Calculated properties

Within scalar-relativistic CCSD(T), a free pair of neutral oxygen and iodine atoms (energy: CM frame, scattering: classical, potential: repulsive part, state: lowest found) (remark: not checked against measurements) is found to have a momentum-transport cross section for collisions at 100 eV of 3.18 Å², a momentum-transport cross section for collisions at 300 eV of 1.91 Å², a momentum-transport cross section for collisions at 1000 eV of 0.923 Å² and a momentum-transport cross section for collisions at 3000 eV of 0.421 Å².
the aqueous cleavage of the Ge-H bond of GeH(GeH3)2-H (a cluster model of germanium) by acid hydrolysis with H3O⁺ (explicit solvation by 3 extra waters, 1 molar etchant, direct channel, not via an adduct) was studied in PBE0-D3(BJ)/SMD//B3LYP-D4 (remark: this method missed its lab check; ωB97M-V's barriers for Ge and SiGe are far above those from measured etch rates), where its Gibbs free energy barrier at 25 °C (largest rise from the reactants or any preceding minimum) equals 136.7 kJ/mol and its lg(k/s⁻¹) per bond from Eyring theory at 25 °C and c(etchant) = 1 mol/L equals -11.1.
Within ωB97M-V/SMD//B3LYP-D4, the oxidative attack of aqueous HO<sub>2</sub>⁻ on the Si–Ge bond of the SiH(GeH<sub>3</sub>)(OH)–GeH<sub>3</sub> cluster model of SiGe (stepwise oxidation mechanism, 3 additional explicit waters, etchant concentration 1 mol/L) (remark: this method missed its lab check; ωB97M-V's barriers for Ge and SiGe are far above those from measured etch rates) is found to have a gas-phase electronic component of the free-energy barrier at 25 °C of 15.9 kJ/mol, a continuum solvation component of the Gibbs free energy barrier at 25 °C of 6.1 kJ/mol, a ZPE contribution to ΔG‡ at 25 °C of 2.9 kJ/mol, a thermal enthalpy term in the activation free energy at 25 °C of -4.0 kJ/mol and an entropy term (-TΔS) of the free energy barrier at 25 °C of 11.8 kJ/mol.
The reaction [C2H5O]* + Ru(tmm)(CO)3 → [C2H5O]Ru(tmm)(CO)2* + CO (Ru(tmm)(CO)3 = tricarbonyl(trimethylenemethane)ruthenium) at a full inhibitor layer of ethanol (bound by EtOH → C2H5O* + ½ H2; 6.7 per nm²), less one molecule per cell, on clean tungsten (110) surface (1.48 nm² surface unit cell, gas-phase pressure of 10 Pa) was studied in transition-state theory on rev-vdW-DF2//r2SCAN+rVV10 (remark: not checked against measurements; from a constrained structure, not a true saddle; the final products' energy is unknown; the reference layer relaxed to a lower form; with estimated vibrations), where its log10 of the site-normalised net rate (s⁻¹) at 150 °C, parallel reactions not considered equals -50.4, its log10 of the site-normalised net rate (s⁻¹) at 250 °C, parallel reactions not considered equals -41.5 and its log10 of the site-normalised net rate (s⁻¹) at 350 °C, parallel reactions not considered equals -35.3.
Trichloro(cyclopentadienyl)hafnium adsorbed on bare Mo(110) (1.12 nm² cell) was studied in RPBE//r2SCAN+rVV10 (remark: not checked against measurements; the adsorbed molecule has a nearly broken bond), where its energy of molecular adsorption, with negative values meaning bound equals -0.77 eV.
Within LAK on r2SCAN geometries, an O atom (bonded to 4 Zn; 3.44 Å from the defect) at an O vacancy (charge 0; the missing O was bonded to 1 Ga and 2 Zn; nearest metals Ga at 1.6 Å, Zn at 1.7 Å, Zn at 2.4 Å, Zn at 2.8 Å and Zn at 2.8 Å) in amorphous GaZnO_x (Ga/Zn = 1/5) (remark: such values missed their lab check; a learned potential made the glass) is found to have a nuclear quadrupole coupling constant C_Q of ¹⁷O of -2.23 MHz.
the gas-phase dissociation AlH2(OSiH3) → AlH(OSiH3) + H was studied in r2SCAN-D4//ωB97X-D3(BJ) (remark: not checked against measurements), where its bond dissociation energy at 0 K equals 3.40 eV.
A Zn atom (bonded to 4 O; 3.69 Å from the defect) at an O vacancy holding one H (charge +1; as H on metal; the missing O was bonded to 3 In and 1 Zn; nearest metals In at 2.1 Å, In at 2.1 Å, In at 2.5 Å, Zn at 2.7 Å and Ga at 3.1 Å) in amorphous InGaZnO4 (cooled at 3 K/ps) was studied in LAK on r2SCAN geometries (remark: such values missed their lab check; a learned potential made the glass), where its electric quadrupole interaction constant C_Q(⁶⁷Zn) equals 18.8 MHz.
the gas-phase reaction AlH3(C2H4) → AlH3 + C2H4 was studied in a collision-limit estimate on CCSD(T)//PBE0-D3(BJ) (remark: not checked against measurements), where its log10 of an upper bound on the high-pressure rate constant in s⁻¹ at 200 °C equals 11.9, its log10 of an upper bound on the high-pressure rate constant in s⁻¹ at 300 °C equals 12.6 and its log10 of an upper bound on the high-pressure rate constant in s⁻¹ at 400 °C equals 13.0.
Within PBEsol ΔSCF on r2SCAN+rVV10 geometries, a surface O atom (bonded to Si, and to Si of the adsorbate; 0.4 Å below the adsorbate-free surface's top heavy atom) beside the adsorbed product of the step O-H* + SiPh(OMe)3 → O-Si(OMe)3* + C6H6 on α-cristobalite SiO2(101) with 4.9 single silanols per nm² (coverage 0.61 per nm²) (remark: its lab check passed, but had no case like this; the product may have lower forms) is found to have a binding energy E<sub>b</sub> of the oxygen 1s level with respect to the vacuum level of the surface without adsorbates (calibrated to one measured line) of 538.18 eV and a ΔBE(O 1s) vs. the substrate peak of 0.23 eV.
the reaction CH3OH* + Cl* → CH3O* + HCl* on Rh(111) was studied in optB88-vdW//rev-vdW-DF2 (remark: the same calculation in rev-vdW-DF2 missed its lab check; only an estimate, as no saddle converged), where its E<sub>a</sub> relative to separately adsorbed reactants equals 1.47 eV.
star-C4 adsorbed on Al-terminated γ-TiAl(110) (star-C4: three bare carbon atoms around a fourth) was studied in rev-vdW-DF2 (remark: this method missed its lab check), where its E<sub>f</sub> (vs. CH<sub>4</sub>(g), H<sub>2</sub>(g)) equals 5.28 eV.
hafnium silicon selenide [No. 129] (r2SCAN-optimized geometry) was studied in r2SCAN + Boltzmann transport with a constant relaxation time (remark: this method missed its lab check on Hall coefficients for a constant mean free path; so anisotropic that a polycrystal's value can lie far from the mean), where its normal Hall coefficient at 295 K (low field along a, negative for n-type conduction) equals -14.2 ×10⁻¹⁰ m³/C, its normal Hall coefficient at 295 K in a weak magnetic field parallel to c (negative for n-type conduction) equals 3.17 ×10⁻¹⁰ m³/C and its orientation-averaged normal Hall coefficient at 295 K (low field, negative for n-type conduction) equals -8.42 ×10⁻¹⁰ m³/C.
the loss of one Cl atom from adsorbed CH<sub>3</sub>Cl to the Ni(111) surface, leaving CH<sub>3</sub>* and Cl* was studied in rev-vdW-DF2 (remark: not checked against measurements), where its ΔE of reaction with adsorbates at infinite separation equals -1.47 eV.
Within hybrid DFT (HSE06), an interstitial Au atom (Au<sub>i</sub>) in wurtzite gallium nitride [No. 186] (most favourable atomic arrangement for each defect charge) (remark: not checked against measurements) is found to have a change in defect formation energy at -1.5% volumetric strain under hydrostatic deformation, charge state 0 of 460 meV, a change in defect formation energy at +2% biaxial strain in the (001) plane for charge state 0 of -974 meV, an E<sub>form</sub>(ε = -1%) − E<sub>form</sub>(ε = 0), uniaxial σ ∥ [100], q = 0, lowest-energy orientation of 130 meV and an E<sub>form</sub>(ε = +1%) − E<sub>form</sub>(ε = 0), uniaxial σ ∥ [100], q = 0, lowest-energy orientation of -215 meV.
Within LAK + Boltzmann transport with a constant mean free path, LaOs<sub>4</sub>Sb<sub>12</sub> [No. 204] (r2SCAN-optimized geometry) (remark: the same calculation in r2SCAN missed its lab check) is found to have a normal Hall coefficient at 295 K (low field, negative for n-type conduction) of 24.5 ×10⁻¹⁰ m³/C.
Within r2SCAN+rVV10, a free-standing (101) film of 8 cation layers cut from polar orthorhombic (Pca21) ZrO2 (polar axis c, with 3 × (O added as a peroxide) on each face per 37 Å² cell) (remark: not checked against measurements) is found to have an average nearest-neighbour bond length in cation plane 1 starting from the polarisation's positive face of 2.151 angstrom, an average nearest-neighbour bond length in cation plane 2 starting from the polarisation's positive face of 2.150 angstrom, an average nearest-neighbour bond length in cation plane 3 starting from the polarisation's positive face of 2.134 angstrom, an average nearest-neighbour bond length in cation plane 4 starting from the polarisation's positive face of 2.120 angstrom, an average nearest-neighbour bond length in cation plane 5 starting from the polarisation's positive face of 2.132 angstrom and an average nearest-neighbour bond length in cation plane 6 starting from the polarisation's positive face of 2.156 angstrom.
Within PBEsol ΔSCF on r2SCAN+rVV10 geometries, a Si atom (in C4H11OSi; bonded to O and 2 C, and to 2 Ru of the surface) of reacted SiMe3(OEt) (split into C4H11OSi (on Ru) and CH3 (on Ru)) on adsorbate-free Ru(0001) (at a coverage of 0.99/nm²) (remark: not checked against measurements; other products may be lower) is found to have a core-level Si 2p3/2 binding-energy shift (relative to Si bonded to O and 3 C in gaseous SiMe3(OEt), after adding the adsorbate-free surface's work function) of -1.15 eV.
Within r2SCAN on HSE06 geometries, Al incorporated on the Si sublattice (AlSi) in disilicon dinitride oxide [No. 36] (charge +1, spin 1, about C1 symmetry, nucleus: Al with 1 O at 1.67 Å and 3 N at 1.79 to 1.90 Å, part of the defect, 1.88 Å from the atom with the most spin) (remark: the isotropic part lacks core polarization) is found to have an isotropic hyperfine parameter a for ²⁷Al of -21.1 MHz and a ²⁷Al dipolar hyperfine coupling b (A<sub>∥</sub> = a<sub>iso</sub> + 2b) of -0.30 MHz.
Within RPBE, O-vacancy defect near the interface of an amorphous HfO<sub>2</sub> film on amorphous Al<sub>2</sub>O<sub>3</sub> (0.9 Å into the amorphous HfO2 from interface 1, total charge 0, reaction: among the atoms of the O vacancy + H2, a step that breaks Hf-H, Hf-H and Al-H and forms Hf-H, Hf-H and Al-H) (remark: one path at one site in one model; not checked against measurements) is found to have an E<sub>IS</sub> − E(site⁰) − E(H<sub>2</sub>, gas) of -0.26 eV and a FS energy referenced to the separated reactants, neutral site and gas-phase H<sub>2</sub> of -0.26 eV.
Sb-substituted polar orthorhombic ZrO<sub>2</sub> with Sb on 12.5% of cation sites and 3.12% of the O sites vacant to compensate it (stress-free, single Zr<sub>28</sub>Sb<sub>4</sub>O<sub>62</sub> special quasirandom structure, lowest-barrier path found without constraints for polarization reversal in 32 formula units) was studied in DFT (r2SCAN) (remark: not checked against measurements; its saddle is one of uniform reversal), where its energy barrier for polarization reversal equals 25.8 meV per formula unit.
An O atom (bonded to 2 In and 2 Ga at 1.92 to 2.29 Å) in amorphous In-Ga oxide (In:Ga = 1:2) (defect-free, quenched sample 1) was studied in HSE06 on r2SCAN geometries (remark: such values missed their lab check; a learned potential made the glass), where its nuclear quadrupole coupling constant C_Q of ¹⁷O equals 2.77 MHz.
Zn on Ge's site at the 30° Shockley partial in Ge [Fd-3m] (Burgers vector 1/6⟨112⟩, line along ⟨110⟩, glide plane (111), core structure: glide set, with its core atoms paired along the line, one defect per 16.1 Å of line) was studied in DFT (r2SCAN) (remark: this method missed its lab check in Si), where its binding energy to the dislocation (positive = attractive) at a Fermi level 0.09 eV above the VBM equals 0.50 eV and its binding energy to the dislocation (positive = attractive) at a Fermi level 0.23 eV above the VBM equals 0.35 eV.
Be on Al's site next to a vacancy of Al in wurtzite AlN [P63mc] (net spin 2 μB at charge +2 and 1 μB at charge +1) was studied in HISS (remark: the same atoms are lower as another defect; this method missed its lab check), where its E(+2/+1) - E<sub>VBM</sub> equals 1.38 eV and its E<sub>CBM</sub> - E(+2/+1) equals 5.24 eV.
the aqueous cleavage of the Si-N bond of Si(NH2)2(OH)-NHSiH3 (a cluster model of silicon nitride) by NH2OH (by its O) (3 additional explicit water molecules, 1 M etchant, associative mechanism) was studied in LC-ωPBE-D3(BJ)/SMD//B3LYP-D4 (remark: this method missed its lab check; probably overstates the barrier, as another protonated group would leave first; ωB97M-V's Si-N barriers are far below those from measured etch rates), where its Gibbs free energy barrier at 25 °C (largest rise from the reactants or any preceding minimum) equals 60.2 kJ/mol and its lg(k/s⁻¹) per bond from Eyring theory at 25 °C and c(etchant) = 1 mol/L equals 2.2.
Au incorporated on the Ga sublattice (AuGa) in beta-gallium oxide (octahedrally coordinated Ga site, q = +2, defect density 1e20 cm⁻³, without phonon-carrier scattering) was studied in HSE06 (partly with r2SCAN force constants) + T-matrix and Boltzmann transport (remark: the same calculation in r2SCAN missed its lab check on dopants that give free carriers; the defect's scattering is probably a little low; the longest shear waves are probably too slow), where its average inverse relaxation time for phonon-defect scattering at 1 THz equals 0.50 ns⁻¹.
one potassium atom on free-standing monolayer 1H-MoS<sub>2</sub> with oxygen in place of one sulfur of the upper face was studied in rev-vdW-DF2 on r2SCAN+rVV10 geometries (remark: not checked against measurements), where its E<sub>a</sub> for penetration of the sheet from above, from the landing site equals 9.96 eV and its penetration barrier from below, relative to the landing site equals 9.51 eV.
Sn in place of one Ni atom 0.3 Å below the Ni/Si-terminated NiSi(111) surface (axes b < a < c, Sn relaxes off the site) was studied in r2SCAN+rVV10 on rescaled rev-vdW-DF2 geometries (remark: the same calculation in rev-vdW-DF2 missed its lab check on pure metals; metastable, as the impurity lies lower away from the site), where its substitution energy (Sn taken from solid α-Sn, Ni returned to ferromagnetic solid Ni) equals 0.84 eV.
Within r2SCAN with HSE06 band edges, W incorporated on the Sc sublattice (WSc) in ordered Sc<sub>0.125</sub>Al<sub>0.875</sub>N [No. 8] (alloy with an ordered atomic arrangement) (remark: spin-orbit coupling matters here, and is left out; less sure for a partly filled d or f shell; a charge may not be stable; the host's gap may be too narrow) is found to have an E(0/−1) - E<sub>VBM</sub> of 4.99 eV, an E<sub>CBM</sub> - E(0/−1) of 0.36 eV, an E(−1/−2) - E<sub>VBM</sub> of 5.04 eV and an E<sub>CBM</sub> - E(−1/−2) of 0.31 eV.
missing oxygen atom in amorphous In-Ga-Zn oxide with In, Ga and Zn in the atomic ratio 3:1:2 (mean over O sites coordinated by 3 In and 1 Ga) was studied in DFT (r2SCAN) (remark: a learned potential made the glass; not checked against measurements), where its relative site energy versus the average O site (q = +2) equals -0.03 eV.
atomic C adsorbed on Ru/Si-terminated RuSi(110) (CsCl structure) (surface cell area 0.97 nm²) was studied in rev-vdW-DF2 (remark: the surface itself rearranges; lies above a mixture of thinner and denser layers in rev-vdW-DF2), where its φ (coverage 6.2 nm⁻²) equals 4.99 eV, its q<sub>Bader</sub> per adsorbate (average, 6.2 nm⁻²) equals -1.78 e, its φ (coverage 8.2 nm⁻²) equals 4.92 eV, its q<sub>Bader</sub> per adsorbate (average, 8.2 nm⁻²) equals -1.72 e, its φ (coverage 10.3 nm⁻²) equals 5.23 eV and its q<sub>Bader</sub> per adsorbate (average, 10.3 nm⁻²) equals -1.81 e.
Within PBEsol + Boltzmann transport with a constant mean free path, In2Bi [P63/mmc] (r2SCAN structure) (remark: the same calculation in r2SCAN missed its lab check; without dispersion, so weakly bound layers or chains may lie too far apart; a component's sign depends on the scattering that is assumed) is found to have a normal Hall coefficient at 295 K (low field along a, negative for n-type conduction) of -4.72 ×10⁻¹⁰ m³/C, a normal Hall coefficient at 295 K in a weak magnetic field parallel to c (negative for n-type conduction) of -2.42 ×10⁻¹⁰ m³/C and an orientation-averaged normal Hall coefficient at 295 K (low field, negative for n-type conduction) of -3.96 ×10⁻¹⁰ m³/C.